First-principles data

rhombohedral scandium aluminate (No. 155), -0.75% (10-10) biaxial strain by PET-OMAD-S (machine-learned potential) -> strain energy 1.221 meV atom⁻¹, average in-plane stress (tensile positive) -2.634 GPa